Simulation summary

RhSi (No. 62), isolated [100] wire in vacuum, 0.61 nm in diameter,, 12 atoms per repeat, as Rh6Si6 / r2SCAN meta-GGA (remark: magnetic here, unlike the bulk, perhaps spuriously; functionals differ widely on its moments; another spin state competes) / largest atomic magnetic moment 0.10 μB / lowest atomic magnetic moment (negative if opposed to the largest) 0.00 μB / net sum of the atomic magnetic moments (per 12-atom cell) 0.30 μB
Rh (No. 225), decohesion at a (111) layer of interstitial fluorine atoms, 4.0 F per nm² or 1 per 4 primitive cells of the plane, neutral cell, cut between atomic planes 2.19 Å apart / r2SCAN meta-GGA (remark: r2SCAN probably overstates the clean faces' magnetism) / largest atomic magnetic moment (at a rigid opening of 0.65 Å) 0.49 μB / largest atomic magnetic moment (at a rigid opening of 0.9 Å) 0.60 μB / largest atomic magnetic moment (at a rigid opening of 1.4 Å) 0.66 μB / largest atomic magnetic moment (at a rigid opening of 2.2 Å) 0.68 μB / largest atomic magnetic moment (rigidly separated, far apart) 0.68 μB
Ru2Al3 (I4/mmm), free-standing 0.75 nm diameter [100] nanowire, 10 atoms per repeat, as Al6Ru4 / PBEsol on rescaled r2SCAN geometries (remark: functionals differ widely on its moments) / largest atomic magnetic moment 0.00 μB
IrSi (Pnma), free-standing 0.83 nm thick (101) film, 12 atomic layers, both faces Ir-terminated and cut 0.21 Å above the next Si layer / RPBE on rescaled r2SCAN geometries (remark: functionals differ widely on its moments) / largest atomic magnetic moment 0.00 μB
TiAl (P4/mmm), free-standing 1.39 nm thick (111) film, indices of the four-atom cell, 6 atomic layers / RPBE on rescaled r2SCAN geometries (remark: a lower magnetic state may have been missed) / largest atomic magnetic moment 0.90 μB / lowest atomic magnetic moment (negative if opposed to the largest) -0.09 μB / net sum of the atomic magnetic moments (per 12-atom cell) 1.96 μB
Ru (No. 194), brittle cleavage along a (0001) sheet of Cr solutes occupying Ru lattice sites, 3.95 Cr per nm² or 1 per 4 primitive cells of the plane, neutral cell, cut between atomic planes 2.13 Å apart / r2SCAN meta-GGA (remark: r2SCAN probably overstates the clean faces' magnetism) / largest atomic magnetic moment (at a rigid opening of 0.25 Å) 2.38 μB / largest atomic magnetic moment (at a rigid opening of 0.45 Å) 2.54 μB / largest atomic magnetic moment (at a rigid opening of 0.55 Å) 2.60 μB / largest atomic magnetic moment (at a rigid opening of 0.65 Å) 2.64 μB / largest atomic magnetic moment (at a rigid opening of 0.9 Å) 2.71 μB / largest atomic magnetic moment (at a rigid opening of 1.4 Å) 2.78 μB
Ta2N (No. 164), isolated [10-10] wire in vacuum, 0.44 nm in diameter,, 6 atoms per repeat, as Ta4N2 / r2SCAN meta-GGA (remark: magnetic here, unlike the bulk, perhaps spuriously; functionals differ widely on its moments) / largest atomic magnetic moment 0.17 μB / lowest atomic magnetic moment (negative if opposed to the largest) 0.04 μB / net sum of the atomic magnetic moments (per 6-atom cell) 0.76 μB